Calculated properties

L12 TiIr3 in Pm-3m, (111) surface, 11.1 Å film by DFT (PBEsol) => DOS near E_F (about ±0.2 eV) 1.010 states/eV per atom
In2B5N7 in Cm, No. 8 by r2SCAN meta-GGA => cell parameter a 14.08 Å, lattice parameter b 2.709 Å, lattice constant c 6.617 Å, β (conventional cell) 112.4 deg
InSn5Ge6Si4 in P1, far pair by r2SCAN meta-GGA => minimum In–In separation 5.361 Å
Ba2Pt5Ga4 in Fmmm, Zn substituting for Ga, 1 in 12 by rev-vdW-DF2 (remark: doubtful: it includes the strain energy of another functional's geometry) => energy of substitution 0.28 eV
ordered Cu2CdSiTe2.5S1.5 in P1, No. 1 by SevenNet-l3i5+D3(BJ) (machine-learned potential) => G_VRH 15.83 GPa, VRH Young's modulus 43.45 GPa, highest zone-center phonon frequency of the computed cell 451.8 1/cm, ΔH_mix relative to Cu2CdSiS4 (Pmn21) and Cu2CdSiTe4 (Pmn21) 41.23 meV atom⁻¹, Voigt-Reuss-Hill Poisson ratio ν_VRH 0.372, v_L (polycrystal) 3.758 km/s
Ni2MgSi2 in I4/mmm, No. 139, (100) surface, film 5.7 angstroms in thickness by r²SCAN+rVV10 => surface formation energy 1.70 J/m^2
Zn2Ni3Mn in P-3m1, No. 164, (10-10) surface, film 7.0 angstroms in thickness by r2SCAN meta-GGA => surface formation energy 2.06 J/m^2
ordered Hg0.5Mg0.5Te in R3m, No. 160, (11-20) surface, film 4.6 angstroms in thickness by HSE06@PBE => calculated bandgap 2.64 eV
Ag3PSe4 in Pmn21, No. 31 by HSE06 hybrid DFT => average volume per atom 25.3 Å³ per atom
Ti3Te in Pm-3n, neutral Te-on-Ti antisite, 32-atom cell by r2SCAN meta-GGA => average outward displacement of the defect's nearest neighbors 0.079 Å, largest atomic shift in the host crystal 0.252 Å
Al5N4P in I-4m2, No. 119, neutral N self-interstitial (N(i)), 50-atom simulation cell, with respect to the elemental phases by HSE06 hybrid DFT (remark: doubtful: it includes the strain energy of another functional's geometry) => formation enthalpy 0.13 eV
ordered Sn0.25Ge0.75Se0.25Te0.75 in Pm, No. 6, Sn-site In (In(Sn)), site fraction 1/4 by r2SCAN meta-GGA => energy of substitution -0.11 eV
Cr3Cu2SbSe8 in R-3m, No. 166 by PBEsol+DMFT => maximum dynamically screened moment of a d shell in the paramagnetic state 3.224 μB, maximum equal-time d-shell moment 3.448 μB
PdAu12Ag3 in P4/mmm, neutral Ag-on-Au antisite (site 4 of 5), 32-atom cell, from the pure elements by r2SCAN meta-GGA => formation enthalpy -0.11 eV
MgCa2Ba in P4/mmm, No. 123, (110) surface, film 5.5 angstroms in thickness by WC (remark: doubtful) => work function 2.56 eV
AlNbZrC in P-6m2, No. 187 by HSE06 hybrid DFT => calculated bandgap 0.00 eV